Simulation summary

## NiPt$_3$Co$_3$ (space group No. 160)
MACE-MPA-0 (machine-learned potential) results
remark: without LO-TO splitting
top zone-centre optical mode: 245 cm-1

## AuBa$_2$Sb (space group No. 225)
r2SCAN results
K$_0$: 34 GPa

## NiSrF$_6$(11$\bar{2}$0) (space group No. 166), slab thickness = 3.6 Å
r2SCAN-L results
computed bandgap: 1.85 eV

## Ti$_2$PbCaO$_6$ (space group No. 38), neutral Ti-site vacancy, 30-atom simulation cell, with respect to the elemental phases
r2SCAN results
E$_{form}$: 13.85 eV